Simulation summary

Q: What does PBEsol with spin–orbit coupling give for Ga₂Au (No. 225)?
A: The phonon energy ħω below which 50% of the resistivity ρ(77 K) arises is 7.4 meV.

Q: What does r2SCAN+U and HSE06 give for perovskite rubidium manganese fluoride (No. 221)?
A: The frequency of the strongest IR mode is 380 cm^-1, the integrated molar absorption coefficient of the strongest IR band is 531 km/mol, the IR intensity summed over all modes is 1086 km/mol and the highest LO frequency of the IR-active modes is 466 cm^-1.

Task: estimate the DFT-r2SCAN result for Pd₅Mg₂Y (No. 139).
Answer: ρa(300 K) 9.7 μΩ cm and electrical resistivity along the c axis at 300 K 7.4 μΩ cm

Task: estimate the r2SCAN with spin–orbit coupling result for electrons in Li7Ge2 (Cmmm) (remark: The undoped crystal's own electrons and holes change the coefficient by 10 μV/K or more up to 10²¹ per cm³ at 300 K, up to 10²¹ at 600 K and up to 10²¹ at 900 K, and the second set's often at heavier doping and lower temperature too. Those values hang on the overlap, and on giving electrons and holes the same relaxation time. r2SCAN can close a real gap. HSE06 gives these bands no gap).
Answer: (PF/τ)_max (300 K) 0.29 ×10¹⁰ W/(m K² s), (PF/τ)_max (600 K) 1.1 ×10¹⁰ W/(m K² s) and (PF/τ)_max (900 K) 1.4 ×10¹⁰ W/(m K² s)

Task: estimate the DFT-r2SCAN result for Cu2InF6 (Pnnm).
Answer: rms displacement of Cu along the a axis at 298 K 0.136 Å, root mean square displacement (RMSD) of Cu along the crystallographic b axis at 298 K 0.119 Å, Cu c-axis RMS displacement at 298 K 0.098 Å, rms displacement of In along the a axis at 298 K 0.124 Å, root mean square displacement (RMSD) of In along the crystallographic b axis at 298 K 0.098 Å and In c-axis RMS displacement at 298 K 0.098 Å

Q: What does r2SCAN+rVV10 give for InGeS₃ (No. 162) (at 600 kelvin)?
A: The lattice heat conductivity is 2.6 W/(m K), the isotopically pure lattice thermal conductivity is 2.6 W/(m K), the lattice thermal conductivity at a grain size of 100 nm is 1.9 W/(m K), the lattice component of thermal diffusivity is 1.4 mm²/s, the ρc_v is 1.79 MJ/(m³ K) and the heat-capacity-weighted phonon–phonon linewidth in per cent of frequency is 4.5.

Task: estimate the DFT-r2SCAN result for RuMgNd₂O₆ (No. 14).
Answer: ΔHf -2.8 eV/atom

Task: estimate the DFT-r2SCAN result for arsenopyrite (iron arsenic sulfide).
Answer: mean on-site interatomic force constant (IFC) for Fe 308 N/m, mean on-site interatomic force constant (IFC) for As 197 N/m and mean on-site interatomic force constant (IFC) for S 247 N/m